DFT results

HfTiO4 (space group I41md), +3.6% uniaxial strain along [001], other dimensions held by rev-vdW-DF2 => strain energy 20.36 meV/atom, axial stress under uniaxial loading (tensile positive) 15.56 GPa
AlIn<sub>3</sub>Se<sub>6</sub> (space group R3, No. 146), ε<sub>biax</sub> = -0.75% in the (0001) plane by r²SCAN => strain energy 1.209 meV/atom, average in-plane normal stress (+ tensile, − compressive) -1.073 GPa
L12 Ni<sub>3</sub>Ge, ε<sub>biax</sub> = -3% in the (111) plane by CHGNet 0.3.0 (machine-learned potential) => strain energy 14.19 meV/atom, average in-plane normal stress (+ tensile, − compressive) -7.488 GPa
monoclinic HfO<sub>2</sub> (space group P2<sub>1</sub>/c, No. 14), -3.6% [100] uniaxial strain, lateral dimensions fixed by PET-MAD-S 1.6 (machine-learned potential) => strain energy 15.90 meV/atom, axial stress under uniaxial loading (tensile positive) -12.00 GPa
TiGeSi<sub>2</sub>O<sub>8</sub> (space group Immm, No. 71), ε<sub>biax</sub> = +1.6% in the (001) plane by optB88-vdW => strain energy 10.08 meV/atom, average in-plane normal stress (+ tensile, − compressive) 10.68 GPa
CdMg<sub>2</sub>Se<sub>2</sub>Te (space group Cmc2<sub>1</sub>, No. 36), -3% [100] uniaxial strain, lateral dimensions fixed by PBEsol => strain energy 5.320 meV/atom, axial stress under uniaxial loading (tensile positive) -2.005 GPa
2H-SiC (space group P63mc), +1.5% biaxial strain in the (11-20) plane, other dimensions held by r²SCAN+rVV10 => strain energy 8.530 meV/atom, average in-plane normal stress (+ tensile, − compressive) 8.615 GPa
Zn7Se4S2Te (space group Cm), +1.8% shear strain between [001] and [010] by Stillinger-Weber (force field) => strain energy 0.893 meV/atom, σ<sub>shear</sub> 0.701 GPa
Zn<sub>2</sub>MgO<sub>3</sub> (space group P3m1, No. 156), ε<sub>biax</sub> = +2% in the (0001) plane by optB88-vdW => strain energy 6.833 meV/atom, average in-plane normal stress (+ tensile, − compressive) 4.581 GPa
GaAlLi<sub>2</sub>I<sub>8</sub> (space group C2, No. 5), +0.75% [001] uniaxial strain by r²SCAN => strain energy 0.039 meV/atom, axial stress under uniaxial loading (tensile positive) 0.040 GPa
GaIn<sub>4</sub>P<sub>3</sub>Sb<sub>2</sub> (space group R3m, No. 160), ε<sub>biax</sub> = -0.8% in the (11-20) plane by PET-OMAD-S (machine-learned potential) => strain energy 1.067 meV/atom, average in-plane normal stress (+ tensile, − compressive) -0.786 GPa
In<sub>4</sub>TeSe<sub>2</sub>S (space group Cm, No. 8), biaxially strained by -4.5% in the (100) plane, cell otherwise fixed by r²SCAN+D3(BJ) => strain energy 38.24 meV/atom, average in-plane normal stress (+ tensile, − compressive) -4.920 GPa
wurtzite-derived Mg<sub>2</sub>PN<sub>3</sub>, +0.5% [001] uniaxial strain by BLYP => strain energy 0.109 meV/atom, axial stress under uniaxial loading (tensile positive) 0.742 GPa
Ga<sub>2</sub>PAs (space group P3m1, No. 156), sheared by +3.38% between the [11-20] and [1-100] axes by GFN1-xTB (tight binding) => strain energy 2.861 meV/atom, σ<sub>shear</sub> 1.185 GPa
AlKRbF<sub>5</sub> (space group Pmmm, No. 47), sheared by +4.5% between the [010] and [100] axes by PBEsol => strain energy 1.210 meV/atom, σ<sub>shear</sub> 0.513 GPa
3R-WS<sub>2</sub>, +2.4% [11-20] uniaxial strain by LDA => strain energy 7.065 meV/atom, axial stress under uniaxial loading (tensile positive) 5.452 GPa
Cu<sub>2</sub>LiKBr<sub>4</sub> (space group I222, No. 23), -0.5% [010] uniaxial strain by r²SCAN => strain energy 0.032 meV/atom, axial stress under uniaxial loading (tensile positive) -0.072 GPa
BeS (space group P-3m1, No. 164), ε<sub>biax</sub> = -1% in the (0001) plane by SevenNet-0+D3(BJ) (machine-learned potential) => strain energy 2.042 meV/atom, average in-plane normal stress (+ tensile, − compressive) -2.076 GPa
NaKCsSb (space group P-3m1, No. 164), -4.5% [11-20] uniaxial strain by r²SCAN => strain energy 7.080 meV/atom, axial stress under uniaxial loading (tensile positive) -1.230 GPa
Si<sub>3</sub>GeSn<sub>2</sub> (space group I-4m2, No. 119), ε<sub>biax</sub> = +1% in the (001) plane by r²SCAN => strain energy 1.821 meV/atom, average in-plane normal stress (+ tensile, − compressive) 1.197 GPa
wurtzite CdO, -1% [1-100] uniaxial strain by vdW-DF => strain energy 0.266 meV/atom, axial stress under uniaxial loading (tensile positive) -0.500 GPa
HfZr2Co3Zn3In3 (space group Imm2), +1.5% biaxial strain in the (001) plane, other dimensions held by r²SCAN+SOC => strain energy 6.233 meV/atom, average in-plane normal stress (+ tensile, − compressive) 4.006 GPa
wurtzite MgSe, ε<sub>biax</sub> = -4.5% in the (10-10) plane by PET-OMat-S (machine-learned potential) => strain energy 21.77 meV/atom, average in-plane normal stress (+ tensile, − compressive) -2.879 GPa
ZnMg<sub>4</sub>O<sub>5</sub> (space group Immm, No. 71), ε<sub>biax</sub> = -1% in the (010) plane by PET-OMat-S (machine-learned potential) => strain energy 1.743 meV/atom, average in-plane normal stress (+ tensile, − compressive) -2.955 GPa
MgFePt2 (space group P4/mmm), +0.5% biaxial strain in the (001) plane by EAM (force field) (remark: doubtful: it relaxed to a cell whose proportions differ from the given one's by over 8%) => strain energy 0.360 meV/atom, average in-plane normal stress (+ tensile, − compressive) 0.746 GPa
chalcopyrite CuBSe<sub>2</sub>, biaxially strained by +1.5% in the (001) plane, cell otherwise fixed by r²SCAN+D3(BJ) => strain energy 5.111 meV/atom, average in-plane normal stress (+ tensile, − compressive) 3.166 GPa
Sc<sub>2</sub>O<sub>2</sub>Se (space group P-3m1, No. 164), -2% [0001] uniaxial strain by SevenNet-l3i5 (machine-learned potential) => strain energy 2.596 meV/atom, axial stress under uniaxial loading (tensile positive) -2.773 GPa
Cd<sub>2</sub>Pb<sub>4</sub>S<sub>3</sub>Se<sub>3</sub> (space group C2/m, No. 12), +0.75% [010] uniaxial strain by PET-OMat-S (machine-learned potential) => strain energy 0.274 meV/atom, axial stress under uniaxial loading (tensile positive) 0.448 GPa
rutile SnO<sub>2</sub>, ε<sub>biax</sub> = +2.4% in the (110) plane by PET-OMAD-S (machine-learned potential) => strain energy 19.84 meV/atom, average in-plane normal stress (+ tensile, − compressive) 10.36 GPa
Pb<sub>5</sub>Se<sub>4</sub>Te (space group C2/m, No. 12), +1.5% [001] uniaxial strain by LDA => strain energy 1.022 meV/atom, axial stress under uniaxial loading (tensile positive) 0.770 GPa
RhRbCs<sub>2</sub>Cl<sub>6</sub> (space group Fm-3m, No. 225), sheared by +3% between the [110] and [001] axes by PET-OMAD-S+D3(BJ) (machine-learned potential) => strain energy 0.309 meV/atom, σ<sub>shear</sub> 0.119 GPa
RbPtO6Cl (space group P312), +1% uniaxial strain along [0001], other dimensions held by SevenNet-0 (machine-learned potential) => strain energy 0.299 meV/atom, axial stress under uniaxial loading (tensile positive) 0.625 GPa